We ran r2SCAN, against HSE06's band edges on Mn on Ti's site in TiGeO4 [Cmmm] and found that its depth of the deepest Mn level is 0.44 eV and its acceptor level above the VBM is 2.45 eV.
When a Mn_Ge center in beta-germanium(IV) sulfide is calculated with r2SCAN+rVV10, against HSE06's band edges, the depth of the deepest Mn level is 1.70 eV, the donor ionisation energy (EC − ED) is 2.82 eV and the acceptor level above the VBM is 1.77 eV.